AgLuCs2I6 [Fm-3m, no. 225], sheared by +0.75% between the [110] and [001] axes / PBEsol / calculated energy gap: 1.96 eV